{"compound": "HgTi2Br4", "space_group": "C2/m, no. 12", "system": "point defect Hg_Ti[0], 28-atom cell, from the pure elements", "method": "PET-OMat-S+D3(BJ) (machine-learned potential)", "E_form [eV]": 2.7}
{"compound": "In2ScYN4", "space_group": "Cmmm, no. 65", "system": "point defect O_i[0], 32-atom cell, from the pure elements", "method": "HSE06", "remark": "doubtful: it includes the strain energy of another functional's geometry", "E_form [eV]": 0.4}
{"compound": "HfNb2Ti3C6", "space_group": "C2/m", "system": "neutral Ti-on-Nb antisite, 36-atom cell, from the pure elements", "method": "HSE06", "remark": "doubtful: it includes the strain energy of another functional's geometry", "E_form [eV]": -0.5}
{"compound": "Ag2Au9Sr3", "space_group": "C2/m, no. 12", "system": "point defect B_i[0], 28-atom cell, from the pure elements", "method": "r2SCAN", "remark": "doubtful", "E_form [eV]": 1.7}